| compound | case | method | remark | result |
|---|---|---|---|---|
| reaction Ru(CH2CHCHCH2)(PhEt)* + O* → Ru(cyclo[C(CHCH3)CHCHCHCHCH])(CH2CHCHCH2)* + OH* on Ru(0001) | PhEt: ethylbenzene | harmonic transition-state theory on r²SCAN+rVV10//rev-vdW-DF2 | the same calculation in rev-vdW-DF2 missed its lab check on barriers; the barrier may be too low, as DFT didn't follow the whole path | log10 of the forward reaction rate per site in s⁻¹ at unit coverages and 200 °C -4.6; log10 of the forward reaction rate per site in s⁻¹ at unit coverages and 300 °C -1.5; log10 of the forward reaction rate per site in s⁻¹ at unit coverages and 400 °C 0.7; lg(k_rev/s⁻¹) at 300 °C, site-normalised, unit coverages -7.6 |
| CH3C(ads) → CH2C(ads) + H(ads) on the Mo(321) surface | - | harmonic transition-state theory on rev-vdW-DF2 | this method missed its lab check on barriers | log10(kf/s⁻¹) at 200 °C 11.1; log10(kf/s⁻¹) at 300 °C 11.5; log10(kf/s⁻¹) at 400 °C 11.7; lg(k_rev/s⁻¹) at 300 °C, site-normalised, unit coverages 5.6 |
| cyclo[CCCHCHCHCH](ads) + O(ads) → cyclo[CCCCHCHCH](ads) + OH(ads) on Ir(211) | - | harmonic transition-state theory on rev-vdW-DF2 | this method missed its lab check on barriers; the barrier may be too low, as DFT didn't follow the whole path | log10 of the forward reaction rate per site in s⁻¹ at unit coverages and 200 °C -4.8; log10 of the forward reaction rate per site in s⁻¹ at unit coverages and 300 °C -1.6; log10 of the forward reaction rate per site in s⁻¹ at unit coverages and 400 °C 0.6; lg(k_rev/s⁻¹) at 300 °C, site-normalised, unit coverages -1.1 |